Computed values

Formula, Space group, Case, Functional, Remark, Theoretical band gap [eV]
ZnAgCr4Te4Se4, "Imm2, No. 44", -, MS0, -, 0.00
IrHfCa(100) slab, "P4/nmm, No. 129", 11.2-Å-thick slab, r²SCAN, -, 0.00
MoDyB4(010) slab, "Pbam, No. 55", 11.6-Å-thick slab, PBEsol+U+SOC, -, 0.00
W4VSi10(001) slab, "Fmmm, No. 69", 11.3-Å-thick slab, PBEsol, -, 0.00
LaCrAs2, R-3m, "(11-20) surface, 4.0 Å film", HSEsol, -, 0.00
Mo4W3Nb2(11-20) slab, "P-3m1, No. 164", 8.9-Å-thick slab, HSEsol, -, 0.00
Pt2Ta(001) slab, "I4/mmm, No. 139", 4.2-Å-thick slab, HSEsol, -, 0.00
Rh8Pt, -, "(110) film, about 11 Å thick ({100} on the underlying cubic axes)", optB88-vdW, -, 0.00
Hg2SnCs2Te4(010) slab, "C2/m, No. 12", 9.4-Å-thick slab, HSE06, -, 1.35
Al3AuRh2Zr3(10-10) slab, "P-62m, No. 189", 18.8-Å-thick slab, HSE06, -, 0.00
GaSr2GeN, "P21/m, No. 11", -, r²SCAN, -, 0.22
ordered In0.25Al0.75As(11-20) slab, "P3m1, No. 156", 6.1-Å-thick slab, HSE06, -, 1.65
ZnNi2PdSc4, "R-3m, No. 166", -, HSEsol, -, 0.00
Sn2NiF6, P-3, "(10-10) surface, 5.1 Å film", HSE03, -, 3.27
Ni4In2SnBi5, P-42m, -, HSE06, -, 0.00
V2TiHfO8, "Cmmm, No. 65", -, HSE06, doubtful, 2.01
Co5SrP2, "Immm, No. 71", -, HSE06, -, 0.00
PuGe3(111) slab, "Pm-3m, No. 221", 4.8-Å-thick slab, PBEsol, not the ground state, 0.00
Ni4Ir(100) slab, "I4/m, No. 87", 8.4-Å-thick slab, HSE06, -, 0.00
Pd3CuGa2, P4/mmm, "(110) surface, 8.8 Å film", PBEsol, -, 0.00
GaZn2AgBa, "C2, No. 5", -, r²SCAN, -, 0.00
MoCu2Se4, "P-42m, No. 111", "nanosheet, layer number N = 1", HSE06, -, 1.67
Hf5TaRu6, Immm, "(001) surface, 13.6 Å film", HSE06, -, 0.00
MgCaSb(100) slab, "I4/mmm, No. 139", 4.4-Å-thick slab, r²SCAN, -, 0.39